DFT results

BaAg2O2 (I41/amd), -0.5% biaxial strain in the (110) plane by PET-OMat-S (machine-learned potential) → volume 19.2 Å³ per atom
ordered MoSSe0.25Te0.75 (Pm), -0.5% isotropic strain within the (001) plane by PET-OMat-S+D3(BJ) (machine-learned potential) → volume 20.5 Å³ per atom